Calculations on In$_3$PAs$_2$ [I-4m2] (+3% equibiaxial strain in (001)) with SevenNet-l3i5 (machine-learned potential) yield a minimum optical phonon frequency ω$_{min}$ at the Γ point (imaginary modes negative) of 58.73 cm^-1. With DFT (PBE), we obtain for Al$_2$GaYN$_4$ [P3m1] a m$_h$* (harmonic average over directions) of 0.817 m0.